Computed values

[PET-OMAD-S (machine-learned potential)] Ta2O5 (tantala) (space group Pmmn), -0.75% uniaxial strain along [010] (remark: doubtful): strain-induced change in total energy = 0.634 meV atom⁻¹, uniaxial tensile stress (negative in compression) = -1.927 GPa